formula; space group; method; formation enthalpy [eV per atom]
Ba2Ru2ZnSb4; Cm; DFT (r2SCAN); -0.6